{"formula": "Si-I", "case": "As-F pair (As_Si–F_i), q = +1, S = 1/2, approximate Cs symmetry", "xc": "HSE06", "remark": "this charge is never the stable one; probably depends on the cell's size", "net unpaired spin on all arsenic atoms combined [electrons]": 0.05, "net unpaired spin on all fluorine atoms combined [electrons]": 0.02, "net unpaired spin on all silicon atoms combined [electrons]": 0.93}